Crystal & Symmetry & Case & Theory & Result \\
\hline
Heusler FeCo$_{2}$Ge & No. 225 & +0.8% uniaxial strain along [111] & PBEsol+DMFT & largest long-lived d-shell local moment in the paramagnetic state 2.576 μB; maximum equal-time d-shell moment 2.763 μB \\
Co$_{2}$Ni$_{4}$Pt$_{3}$ & No. 12 & - & PBEsol+DMFT & largest long-lived d-shell local moment in the paramagnetic state 1.491 μB; maximum equal-time d-shell moment 1.851 μB; ratio of the quasiparticle effective mass to the band mass 3.023 \\
RuIrO$_{4}$ & No. 65 & - & PBEsol+DMFT & largest long-lived d-shell local moment in the paramagnetic state 0.362 μB; maximum equal-time d-shell moment 1.504 μB; ratio of the quasiparticle effective mass to the band mass 1.265 \\
VGa$_{3}$ & No. 139 & - & PBEsol+DMFT & largest long-lived d-shell local moment in the paramagnetic state 0.245 μB; maximum equal-time d-shell moment 1.894 μB; ratio of the quasiparticle effective mass to the band mass 1.312 \\
CaFeS$_{2}$O$_{8}$ & No. 12 & - & PBEsol+DMFT & largest long-lived d-shell local moment in the paramagnetic state 3.873 μB; maximum equal-time d-shell moment 3.889 μB \\
TiRu$_{2}$CN$_{2}$ & No. 8 & - & PBEsol+DMFT & largest long-lived d-shell local moment in the paramagnetic state 0.090 μB; maximum equal-time d-shell moment 1.542 μB; ratio of the quasiparticle effective mass to the band mass 1.139 \\
RbNiAsF$_{6}$ & No. 143 & on the lattice of RbNiSbF6 & PBEsol+DMFT & largest long-lived d-shell local moment in the paramagnetic state 1.935 μB; maximum equal-time d-shell moment 1.952 μB \\
YTi$_{2}$Ga$_{4}$ & No. 139 & - & PBEsol+DMFT & largest long-lived d-shell local moment in the paramagnetic state 0.319 μB; maximum equal-time d-shell moment 1.664 μB; ratio of the quasiparticle effective mass to the band mass 1.217 \\
Hf$_{4}$PdAg & No. 65 & - & PBEsol+DMFT & largest long-lived d-shell local moment in the paramagnetic state 0.009 μB; maximum equal-time d-shell moment 0.760 μB; ratio of the quasiparticle effective mass to the band mass 1.003 \\
Sc$_{2}$CoAg & No. 123 & at 3 GPa & PBEsol+DMFT & largest long-lived d-shell local moment in the paramagnetic state 0.397 μB; maximum equal-time d-shell moment 1.473 μB; ratio of the quasiparticle effective mass to the band mass 1.388 \\
YRhNi$_{2}$ & No. 12 & - & PBEsol+DMFT & largest long-lived d-shell local moment in the paramagnetic state 0.253 μB; maximum equal-time d-shell moment 1.159 μB; ratio of the quasiparticle effective mass to the band mass 1.829 \\
Ti3Si5 & P-62m & - & PBEsol+DMFT & largest long-lived d-shell local moment in the paramagnetic state 0.115 μB; maximum equal-time d-shell moment 1.660 μB; ratio of the quasiparticle effective mass to the band mass 1.127 \\
NiPd$_{3}$Co$_{4}$ & No. 21 & - & PBEsol+DMFT & largest long-lived d-shell local moment in the paramagnetic state 1.791 μB; maximum equal-time d-shell moment 1.938 μB \\
V$_{5}$Ni & No. 10 & +0.5% biaxial strain in the (001) plane & PBEsol+DMFT & largest long-lived d-shell local moment in the paramagnetic state 0.449 μB; maximum equal-time d-shell moment 1.964 μB; ratio of the quasiparticle effective mass to the band mass 1.374 \\
Mg$_{3}$NiO$_{4}$ & No. 221 & +3% uniaxial strain along [110] & PBEsol+DMFT & largest long-lived d-shell local moment in the paramagnetic state 1.878 μB; maximum equal-time d-shell moment 1.909 μB \\
NiPdZn$_{2}$As$_{2}$ & No. 115 & - & PBEsol+DMFT & largest long-lived d-shell local moment in the paramagnetic state 0.041 μB; maximum equal-time d-shell moment 0.943 μB; ratio of the quasiparticle effective mass to the band mass 1.090 \\